Simulation summary

| formula | space group | case | functional | remark | result |
|---|---|---|---|---|---|
| La3GaO6 | Cmc21 | Cl on O's site, site 4a at 0 0.45 0.7 | r2SCAN with HSE06 band edges | - | emission width at 300 K (hole capture at charge -1) 0.75 eV |
| PuIn3(110) surface | Pm-3m | outermost layer half a layer of PuIn, subsurface 2 In | DFT-r2SCAN | - | tensile surface stress averaged over directions 0.7 N/m |
| Ba2SrWO6 | R-3 | N incorporated on the O sublattice | DD-RSH-CAM | further charges may be stable | transition level above valence band (+3/+2) 1.80 eV; transition level below conduction band (+3/+2) 3.95 eV; transition level above valence band (+2/+1) 2.93 eV; transition level below conduction band (+2/+1) 2.82 eV; transition level above valence band (+1/-1) 3.04 eV; transition level below conduction band (+1/-1) 2.71 eV |
| Sr5As3H | P63/mcm | (0001) surface, ending in half a plane of Sr2H over Sr3As3, from the bulk band edges | DFT-HSE06 | - | electron affinity 1.11 eV |
| CaCTeO5 | Pbca | neutral Te vacancy, μ_Te at the Te-rich limit | DFT-r2SCAN | - | unrelaxed formation energy 9.85 eV; change of net moment 2 μB |
| YScO2Se | P21/m | Zr incorporated on the Sc sublattice | r2SCAN with HSE06 band edges | further charges may be stable | unpaired electrons (charge +1) 0.00; unpaired electrons (charge 0) 1 |
| U(P2S6)2(110) surface | I41/a | outermost layer half a layer of S, subsurface half a layer of S, S, P, P, S, S, S, U, S, S, S, P, P, S and 2 S, from the bulk band edges | DFT-HSE06 | - | electron affinity 4.43 eV |
| ordered Hf0.5Zr0.5O2 | Pc | Si incorporated on the Hf sublattice adjacent to Sc incorporated on the Hf sublattice, ordered mixed crystal | PBE0 | the host may rearrange around Sc_Hf–Si_Hf(+1) | transition level above valence band (+1/0) 0.92 eV |